First-principles data

Compound & System & Theory & Remark & Result \\
\hline
amorphous GaZnO_x (Ga/Zn = 1/1) & O atom (bonded to 1 Ga and 2 Zn; 3.65 Å from the defect) at interstitial H (charge +1; as a hydroxyl; nearest metals Zn at 2.3 Å, Ga at 2.6 Å, Ga at 2.6 Å, Zn at 2.6 Å and Zn at 2.7 Å) & LAK on r²SCAN geometries & such values missed their lab check; a learned potential made the glass & quadrupole coupling C_Q of ¹⁷O 4.61 MHz \\
amorphous Ga-Zn oxide (Ga:Zn = 1:2) & O atom (bonded to 4 Zn; 2.66 Å from the defect) at interstitial H (charge -1; as H on metal; nearest metals Zn at 1.7 Å, Zn at 1.8 Å, Zn at 1.9 Å, Zn at 2.6 Å and Zn at 3.3 Å) & LAK on r²SCAN geometries & such values missed their lab check; a learned potential made the glass; usually not the lowest form at this charge & quadrupole coupling C_Q of ¹⁷O 2.47 MHz \\
amorphous indium gallium zinc oxide with an atomic ratio of In:Ga:Zn = 2:1:3 & O atom (bonded to 2 In and 2 Zn at 2.06 to 2.17 Å), quenched, defect-free, sample ID 7 & LAK on r²SCAN geometries & such values missed their lab check; a learned potential made the glass & quadrupole coupling C_Q of ¹⁷O 3.08 MHz \\
amorphous indium gallium zinc oxide with an atomic ratio of In:Ga:Zn = 2:3:1 & O atom (bonded to 2 In and 1 Ga at 1.83 to 2.09 Å), quenched, defect-free, sample ID 5 & LAK on r²SCAN geometries & such values missed their lab check; a learned potential made the glass & quadrupole coupling C_Q of ¹⁷O 4.93 MHz \\
amorphous In-Zn oxide (In:Zn = 5:1) & O atom (bonded to 3 In; to 4 In without the defect; 3.87 Å from the defect) at interstitial H (charge +1; as a hydroxyl; nearest metals Zn at 2.4 Å, In at 2.7 Å, In at 2.8 Å, In at 3.0 Å and In at 3.5 Å) & r2SCAN & such values missed their lab check; a learned potential made the glass & quadrupole coupling C_Q of ¹⁷O 2.24 MHz; field-gradient asymmetry η 0.49 \\
amorphous InGaO_x (In/Ga = 1/2) & O atom (bonded to 2 In and 2 Ga at 1.83 to 2.62 Å), quenched, defect-free, sample ID 7 & r²SCAN with semicore states & such values missed their lab check; a learned potential made the glass & quadrupole coupling C_Q of ¹⁷O -3.38 MHz \\
amorphous indium gallium zinc oxide with an atomic ratio of In:Ga:Zn = 1:4:1 & O atom (bonded to 2 Ga and 1 Zn at 1.83 to 1.88 Å), quenched, defect-free, sample ID 4 & r²SCAN with semicore states & such values missed their lab check; a learned potential made the glass & quadrupole coupling C_Q of ¹⁷O 4.89 MHz \\
amorphous phase of InGaZnO$_4$ (3 K/ps quench) & O atom (bonded to 2 In, 1 Ga and 1 Zn; 2.74 Å from the defect) at an O vacancy (charge +2; the missing O was bonded to 1 In and 1 Ga; nearest metals In at 2.3 Å, Zn at 2.9 Å, Ga at 3.1 Å, In at 3.2 Å and In at 3.3 Å) & LAK on r²SCAN geometries & such values missed their lab check; a learned potential made the glass; includes a lasting rearrangement of the glass & quadrupole coupling C_Q of ¹⁷O -1.97 MHz \\
amorphous InZnO_x (In/Zn = 1/5) & O atom (bonded to 4 Zn; 2.87 Å from the defect) at an O vacancy holding one H (charge +1; as H on metal; the missing O was bonded to 2 In and 2 Zn; nearest metals Zn at 2.0 Å, Zn at 2.0 Å, In at 2.2 Å, In at 2.9 Å and Zn at 3.2 Å) & HSE06 on r²SCAN geometries & such values missed their lab check; a learned potential made the glass & quadrupole coupling C_Q of ¹⁷O -1.95 MHz \\
amorphous In-Ga-Zn oxide (In:Ga:Zn = 10:1:1) & O atom (bonded to 3 In; 3.18 Å from the defect) at an O vacancy (charge +2; the missing O was bonded to 4 In; nearest metals In at 2.2 Å, In at 2.4 Å, In at 2.7 Å, In at 2.8 Å and In at 3.5 Å) & HSE06 on r²SCAN geometries & such values missed their lab check; a learned potential made the glass & quadrupole coupling C_Q of ¹⁷O 5.34 MHz \\
amorphous Ga-Zn oxide (Ga:Zn = 1:5) & O atom (bonded to 4 Zn at 1.94 to 2.06 Å), defect-free, quenched sample 6 & r²SCAN with semicore states & such values missed their lab check; a learned potential made the glass & quadrupole coupling C_Q of ¹⁷O 2.51 MHz \\
amorphous indium gallium zinc oxide with an atomic ratio of In:Ga:Zn = 3:1:1 & O atom (bonded to 3 In; 2.81 Å from the defect) at an O vacancy (charge 0; the missing O was bonded to 2 In and 1 Ga; nearest metals In at 1.6 Å, Ga at 1.7 Å, In at 2.2 Å, In at 3.1 Å and Zn at 3.5 Å) & r2SCAN & such values missed their lab check; a learned potential made the glass & quadrupole coupling C_Q of ¹⁷O 5.83 MHz; field-gradient asymmetry η 0.10 \\
amorphous indium gallium zinc oxide with an atomic ratio of In:Ga:Zn = 1:1:2 & O atom (bonded to 2 In and 1 Zn; 3.42 Å from the defect) at an O vacancy holding one H (charge +1; as H on metal; the missing O was bonded to 2 In and 2 Zn; nearest metals Zn at 1.7 Å, In at 2.2 Å, In at 2.5 Å, Zn at 2.7 Å and Ga at 3.2 Å) & LAK on r²SCAN geometries & such values missed their lab check; a learned potential made the glass & quadrupole coupling C_Q of ¹⁷O 3.40 MHz \\
amorphous GaZnO_x (Ga/Zn = 5/1) & O atom (bonded to 2 Ga and 1 Zn; 3.20 Å from the defect) (the lower in coupling of 2 such) at an O vacancy (charge 0; the missing O was bonded to 2 Ga and 1 Zn; nearest metals Zn at 1.6 Å, Ga at 1.7 Å, Ga at 1.7 Å, Ga at 3.2 Å and Ga at 3.7 Å) & r2SCAN & such values missed their lab check; a learned potential made the glass & quadrupole coupling C_Q of ¹⁷O -5.87 MHz; field-gradient asymmetry η 0.62 \\
amorphous In-Ga-Zn oxide (In:Ga:Zn = 5:1:6) & O atom (bonded to 1 In and 3 Zn; 3.48 Å from the defect) at an O vacancy (charge +2; the missing O was bonded to 1 In, 1 Ga and 2 Zn; nearest metals Zn at 1.9 Å, Zn at 2.2 Å, Ga at 2.4 Å, In at 2.6 Å and Zn at 3.1 Å) & HSE06 on r²SCAN geometries & such values missed their lab check; a learned potential made the glass & quadrupole coupling C_Q of ¹⁷O 1.36 MHz \\
amorphous InGaO_x (In/Ga = 1/1) & O atom (bonded to 1 In and 2 Ga; 2.58 Å from the defect) at an O vacancy holding two H (charge +2; as one H on metal and a hydroxyl; the missing O was bonded to 3 Ga; nearest metals Ga at 1.9 Å, Ga at 2.0 Å, Ga at 2.4 Å, In at 3.3 Å and Ga at 3.3 Å) & LAK on r²SCAN geometries & such values missed their lab check; a learned potential made the glass & quadrupole coupling C_Q of ¹⁷O 5.54 MHz \\
amorphous InZnO_x (In/Zn = 1/2) & O atom (bonded to 1 In and 3 Zn; 2.92 Å from the defect) at an O vacancy holding one H (charge +1; as H on metal; the missing O was bonded to 4 Zn; nearest metals Zn at 1.9 Å, Zn at 1.9 Å, Zn at 2.0 Å, Zn at 2.5 Å and Zn at 3.5 Å) & LAK on r²SCAN geometries & such values missed their lab check; a learned potential made the glass; the sign means little, as η is near 1 & quadrupole coupling C_Q of ¹⁷O -1.64 MHz \\
amorphous In-Ga-Zn oxide (In:Ga:Zn = 4:1:1) & O atom (bonded to 4 In; 3.39 Å from the defect) at an O vacancy (charge +2; the missing O was bonded to 4 In; nearest metals In at 2.0 Å, In at 2.6 Å, In at 2.6 Å, In at 2.7 Å and In at 3.6 Å) & HSE06 on r²SCAN geometries & such values missed their lab check; a learned potential made the glass; includes a lasting rearrangement of the glass & quadrupole coupling C_Q of ¹⁷O -2.38 MHz \\
amorphous InZnO_x (In/Zn = 1/1) & O atom (bonded to 3 In and 1 Zn; 3.50 Å from the defect) at an O vacancy holding two H (charge +2; as one H on metal and a hydroxyl; the missing O was bonded to 3 In and 1 Zn; nearest metals Zn at 1.8 Å, In at 2.2 Å, In at 2.3 Å, In at 2.8 Å and In at 3.0 Å) & LAK on r²SCAN geometries & such values missed their lab check; a learned potential made the glass & quadrupole coupling C_Q of ¹⁷O 2.80 MHz \\
amorphous In$_2$O$_3$ & O atom (bonded to 3 In at 2.06 to 2.17 Å), quenched, defect-free, sample ID 6 & LAK on r²SCAN geometries & such values missed their lab check; a learned potential made the glass & quadrupole coupling C_Q of ¹⁷O 4.24 MHz \\
amorphous In-Ga oxide (In:Ga = 2:1) & O atom (bonded to 4 In at 2.06 to 2.36 Å), defect-free, quenched sample 4 & r²SCAN with semicore states & such values missed their lab check; a learned potential made the glass & quadrupole coupling C_Q of ¹⁷O 1.42 MHz \\
amorphous Ga-Zn oxide (Ga:Zn = 2:1) & O atom (neighbours Ga at 1.91 Å (which has 3 O), Zn at 1.94 Å (4 O), Zn at 2.11 Å (4 O), Zn at 2.13 Å (4 O); 2.37 Å from the defect) at an O vacancy (charge 0; the missing O was bonded to 2 Ga and 1 Zn; nearest metals Ga at 1.4 Å, Ga at 1.5 Å, Zn at 2.1 Å, Zn at 3.1 Å and Ga at 3.1 Å) & r2SCAN & such values missed their lab check; a learned potential made the glass & quadrupole coupling C_Q of ¹⁷O 2.10 MHz; field-gradient asymmetry η 0.83 \\
amorphous In-Ga-Zn oxide (In:Ga:Zn = 3:2:1) & O atom (bonded to 2 In and 1 Ga; 3.78 Å from the defect) at an O vacancy (charge 0; the missing O was bonded to 2 In, 1 Ga and 1 Zn; nearest metals In at 1.7 Å, Ga at 1.8 Å, Zn at 2.2 Å, In at 2.4 Å and In at 3.4 Å) & LAK on r²SCAN geometries & such values missed their lab check; a learned potential made the glass & quadrupole coupling C_Q of ¹⁷O 4.45 MHz \\
amorphous InGaO_x (In/Ga = 1/5) & O atom (bonded to 3 Ga; 3.22 Å from the defect) at an O vacancy holding two H (charge 0; as two H on metals; the missing O was bonded to 3 Ga; nearest metals Ga at 1.9 Å, Ga at 2.0 Å, Ga at 2.1 Å, Ga at 3.7 Å and Ga at 3.9 Å) & r2SCAN & such values missed their lab check; a learned potential made the glass & quadrupole coupling C_Q of ¹⁷O 6.83 MHz; field-gradient asymmetry η 0.27 \\
amorphous In-Ga-Zn oxide (In:Ga:Zn = 1:2:1) & O atom (bonded to 2 Ga and 1 Zn; 3.86 Å from the defect) at an O vacancy holding one H (charge -1; as H on metal; the missing O was bonded to 1 In and 2 Zn; nearest metals Zn at 1.7 Å, Zn at 1.9 Å, In at 2.3 Å, Ga at 3.3 Å and Ga at 3.7 Å) & LAK on r²SCAN geometries & such values missed their lab check; a learned potential made the glass; metals trap two of the electrons, and in HSE06 such forms are almost never as stable as charge +1 & quadrupole coupling C_Q of ¹⁷O 5.21 MHz \\